First-principles data

detailed balance with unit sticking on rev-vdW-DF2 run on Al(CH3CH(CH2)CH3)F2 adsorbed on Al/Rh-terminated RhAl(110) (remark: this method missed its lab check on binding energies) finished: log10 of the desorption rate constant in s⁻¹ (200 °C) = -2.5, log10 of the desorption rate constant in s⁻¹ (300 °C) = 1.1, log10 of the desorption rate constant in s⁻¹ (400 °C) = 3.6
detailed balance with unit sticking on rev-vdW-DF2 run on cyclo[C(CH2CH3)(SiH3)CHCHCHCH] adsorbed on the mixed Ru/Si-terminated (110) surface of CsCl-type RuSi (remark: this method missed its lab check on binding energies) finished: log10 of the desorption rate constant in s⁻¹ (200 °C) = -6.6, log10 of the desorption rate constant in s⁻¹ (300 °C) = -1.9, log10 of the desorption rate constant in s⁻¹ (400 °C) = 1.3
detailed balance with unit sticking on optB88-vdW//rev-vdW-DF2 run on SiHCl3 adsorbed on Si-terminated IrSi(011) (axes b < a < c) (remark: the same calculation in rev-vdW-DF2 missed its lab check on binding energies) finished: log10 of the desorption rate constant in s⁻¹ (200 °C) = 10.5, log10 of the desorption rate constant in s⁻¹ (300 °C) = 11.4, log10 of the desorption rate constant in s⁻¹ (400 °C) = 12.0
detailed balance with unit sticking on rev-vdW-DF2 run on ZnCl2/Ru(0001) adsorption system (remark: this method missed its lab check on binding energies; some starts fell apart, so it may be short-lived) finished: log10 of the desorption rate constant in s⁻¹ (200 °C) = -5.0, log10 of the desorption rate constant in s⁻¹ (300 °C) = -1.5, log10 of the desorption rate constant in s⁻¹ (400 °C) = 0.9
detailed balance with unit sticking on RPBE//rev-vdW-DF2 run on AlH2Cp adsorbed on Al/Sc-terminated Al3Sc(111) (remark: the same calculation in rev-vdW-DF2 missed its lab check on binding energies; some starts fell apart, so it may be short-lived) finished: log10 of the desorption rate constant in s⁻¹ (200 °C) = 10.3, log10 of the desorption rate constant in s⁻¹ (300 °C) = 11.6, log10 of the desorption rate constant in s⁻¹ (400 °C) = 12.4
detailed balance with unit sticking on rev-vdW-DF2 run on iPr-dad adsorbed on Ni-terminated δ-Ni2Si(100) (axes b < a < c), iPr-dad: 1,4-diisopropyl-1,4-diazabutadiene (remark: this method missed its lab check on binding energies) finished: log10 of the desorption rate constant in s⁻¹ (200 °C) = -7.9, log10 of the desorption rate constant in s⁻¹ (300 °C) = -3.1, log10 of the desorption rate constant in s⁻¹ (400 °C) = 0.3
detailed balance with unit sticking on r2SCAN+rVV10//rev-vdW-DF2 run on CH3Br/Mo(110) adsorption system (remark: the same calculation in rev-vdW-DF2 missed its lab check on binding energies) finished: log10 of the desorption rate constant in s⁻¹ (200 °C) = 4.8, log10 of the desorption rate constant in s⁻¹ (300 °C) = 6.5, log10 of the desorption rate constant in s⁻¹ (400 °C) = 7.7
detailed balance with unit sticking on optB88-vdW//rev-vdW-DF2 run on CH3Cl adsorbed on Si-terminated ZrSi2(021) (axes c < a < b) (remark: the same calculation in rev-vdW-DF2 missed its lab check on binding energies) finished: log10 of the desorption rate constant in s⁻¹ (200 °C) = 10.7, log10 of the desorption rate constant in s⁻¹ (300 °C) = 11.4, log10 of the desorption rate constant in s⁻¹ (400 °C) = 11.9
detailed balance with unit sticking on optB88-vdW//rev-vdW-DF2 run on SiHCl3 adsorbed on Si-terminated TiSi(210) (axes b < c < a) (remark: the same calculation in rev-vdW-DF2 missed its lab check on binding energies; some starts fell apart, so it may be short-lived) finished: log10 of the desorption rate constant in s⁻¹ (200 °C) = 2.3, log10 of the desorption rate constant in s⁻¹ (300 °C) = 4.8, log10 of the desorption rate constant in s⁻¹ (400 °C) = 6.5
detailed balance with unit sticking on rev-vdW-DF2 run on BH2OC(CH3)(CHC(CH3)(O)) adsorbed on Co(0001) (remark: this method missed its lab check on binding energies) finished: log10 of the desorption rate constant in s⁻¹ (200 °C) = 1.0, log10 of the desorption rate constant in s⁻¹ (300 °C) = 4.2, log10 of the desorption rate constant in s⁻¹ (400 °C) = 6.4
detailed balance with unit sticking on r2SCAN+rVV10//rev-vdW-DF2 run on NbH3Cp2 adsorbed on Si-terminated NbSi2(10-12) (remark: the same calculation in rev-vdW-DF2 missed its lab check on binding energies) finished: log10 of the desorption rate constant in s⁻¹ (200 °C) = 0.6, log10 of the desorption rate constant in s⁻¹ (300 °C) = 3.5, log10 of the desorption rate constant in s⁻¹ (400 °C) = 5.6
detailed balance with unit sticking on optB88-vdW//rev-vdW-DF2 run on surface-bound SiI3CH3 on silicon-terminated tetragonal WSi2(112) (remark: the same calculation in rev-vdW-DF2 missed its lab check on binding energies) finished: log10 of the desorption rate constant in s⁻¹ (200 °C) = 8.5, log10 of the desorption rate constant in s⁻¹ (300 °C) = 10.0, log10 of the desorption rate constant in s⁻¹ (400 °C) = 11.0
detailed balance with unit sticking on rev-vdW-DF2 run on SiO surface species on a CoSi2(111) slab with silicon termination (remark: this method missed its lab check on binding energies) finished: log10 of the desorption rate constant in s⁻¹ (200 °C) = -8.6, log10 of the desorption rate constant in s⁻¹ (300 °C) = -4.2, log10 of the desorption rate constant in s⁻¹ (400 °C) = -1.1
detailed balance with unit sticking on optB88-vdW//rev-vdW-DF2 run on NH3 adsorbed on Si-terminated PtSi(011) (axes b < a < c) (remark: the same calculation in rev-vdW-DF2 missed its lab check on binding energies) finished: log10 of the desorption rate constant in s⁻¹ (200 °C) = 4.6, log10 of the desorption rate constant in s⁻¹ (300 °C) = 6.5, log10 of the desorption rate constant in s⁻¹ (400 °C) = 7.8
detailed balance with unit sticking on rev-vdW-DF2 run on SiCl4 on (131)-oriented C54 TiSi2 with a mixed Si/Ti terminating layer (crystal axes chosen so that a < b < c) (remark: this method missed its lab check on binding energies) finished: log10 of the desorption rate constant in s⁻¹ (200 °C) = 7.9, log10 of the desorption rate constant in s⁻¹ (300 °C) = 9.2, log10 of the desorption rate constant in s⁻¹ (400 °C) = 10.1
detailed balance with unit sticking on optB88-vdW//rev-vdW-DF2 run on MoF6(ads) on β-Mo2N(001) (Mo/N-term.) (remark: the same calculation in rev-vdW-DF2 missed its lab check on binding energies) finished: log10 of the desorption rate constant in s⁻¹ (200 °C) = -26.0, log10 of the desorption rate constant in s⁻¹ (300 °C) = -18.6, log10 of the desorption rate constant in s⁻¹ (400 °C) = -13.4